DFT results

| crystal | case | functional | Eckart κ(T) for the highest transition state at T = 100 °C | Eckart κ(T) for the highest transition state at T = 200 °C | Eckart κ(T) for the highest transition state at T = 300 °C | Eckart κ(T) for the highest transition state at T = 400 °C |
|---|---|---|---|---|---|---|
| the gas-phase silylation Ru(acac)2(CO)2 + SiH4 → Ru(SiH3)(acac)(CO)2 + Hacac | Hacac: acetylacetone (enol), acac: acetylacetonate | ωB97M-V//ωB97X-D3(BJ) | 1.7 | 1.4 | 1.2 | 1.2 |